First-principles data

We ran DFT-r2SCAN on an O atom (bonded to 2 Ga and 1 Zn; 2.89 Å from the defect) at an O vacancy holding one H (charge +1; as H on metal; the missing O was bonded to 2 In and 1 Ga; nearest metals Ga at 1.7 Å, In at 2.1 Å, Zn at 3.3 Å, In at 3.4 Å and In at 3.6 Å) in amorphous InGaZnO4 of low density (4.75 g/cm³) (remark: such values missed their lab check; a learned potential made the glass; includes a lasting rearrangement of the glass) and found that its ¹⁷O NMR quadrupolar coupling parameter C_Q is 4.32 MHz and its EFG tensor asymmetry is 0.54.